First-principles data

We ran r2SCAN+rVV10 on Pca2₁ Hf₀.₂₅Zr₀.₇₅O₂ with 12.5% Sc on cation sites, compensated by vacancies on 3.12% of O sites (stress-free, one quasi-random Zr21Hf7Sc4O62 cell) and found that its CN_eff(Sc) is 6.2, its average length of bonds to Sc is 2.135 angstrom, its CN_eff(Zr) is 6.6, its average length of bonds to Zr is 2.139 angstrom, its CN_eff(Hf) is 6.5 and its average length of bonds to Hf is 2.124 angstrom.

When co-substituted orthorhombic Hf₀.₅Zr₀.₅O₂ (space group Pbcn, No. 60) with 6.25% Sc occupancy of the cation sites and 3.12% H occupancy of the anion sites (stress-free, one quasi-random Hf15Zr15Sc2O62H2 cell) is calculated with r2SCAN+rVV10, the CN_eff(Sc) is 5.9, the average length of bonds to Sc is 2.098 angstrom, the CN_eff(Hf) is 5.8, the average length of bonds to Hf is 2.078 angstrom, the CN_eff(Zr) is 5.8 and the average length of bonds to Zr is 2.093 angstrom.

When polar orthorhombic ZrO₂ (space group Pca2_1) with 6.25% of the cations replaced by Sc and 3.12% of the anions replaced by Cl (stress-free, one quasi-random Zr30Sc2O62Cl2 cell) is calculated with r2SCAN+rVV10, the CN_eff(Sc) is 5.9, the average length of bonds to Sc is 2.140 angstrom, the CN_eff(Zr) is 6.6, the average length of bonds to Zr is 2.151 angstrom, the CN_eff(O) is 3.4 and the average length of bonds to O is 2.147 angstrom.